First-principles data

r2SCAN ΔSCF on r2SCAN+rVV10 geometries run on clean Mo(110) surface, surface Mo atom (bonded to 10 Mo, and to Cl of the adsorbate; 0.1 Å above the adsorbate-free surface's top heavy atom) beside intact adsorbed SiMe3Cl, coverage 0.89 per nm² (remark: its lab check passed, but had no case like this; at best metastable, as a reacted form is lower) finished: core-level Mo 3d5/2 binding energy (from the Fermi level, calibrated to one measured line) = 227.78 eV, core-level Mo 3d5/2 binding-energy shift (relative to the substrate's own line) = -0.12 eV, initial-state part of the Mo 3d5/2 shift (relative to the substrate's own line) = 0.03 eV, final-state (screening) part of the Mo 3d5/2 shift (relative to the substrate's own line) = -0.15 eV